Calculated properties

compound & space group & method & result & experimental value \\
\hline
α-LiNH2 & I-4 & HSE06 hybrid DFT & theoretical minimum direct band gap 5.08 eV & - \\
ZnTe & F-43m & HSE06+D3 & theoretical minimum direct band gap 2.42 eV; ρ 5.81 g cm⁻³; formation energy with respect to competing phases -322 meV atom⁻¹ & band gap 2.26 eV (cubic, 300 K), density 5.54 g/cm³ (286 K) \\
tetragonal CdNa$_{2}$O$_{2}$ & I4/mmm, No. 139 & HSE06 hybrid DFT & theoretical minimum direct band gap 2.87 eV & - \\
trigonal F$_{6}$I$_{2}$Na$_{3}$Nb & P-3, No. 147 & r2SCAN+rVV10 & theoretical minimum direct band gap 2.85 eV & - \\